Computed values

| Crystal | System | Theory | Remark | O 1s binding energy (referenced to the vacuum level of the adsorbate-free surface, calibrated to one measured line) [eV] | Binding energy offset of the oxygen 1s photoemission peak from the substrate's own peak [eV] |
|---|---|---|---|---|---|
| F-terminated monoclinic HfO₂(001) (7.6 bridging F/nm²) | surface O atom (bonded to 2 Hf, and to Mo of the adsorbate; 0.1 Å above the adsorbate-free surface's top heavy atom) beside reacted MoF6 (split into F5Mo (on Hf and O) and F (on Hf)), at a coverage of 0.95/nm² | HSE06 ΔSCF on r2SCAN+rVV10 geometries | its lab check passed, but had no case like this; one of several forms of this termination; the surface is metastable, as it has a lower form; other products may be lower | 538.06 | 1.58 |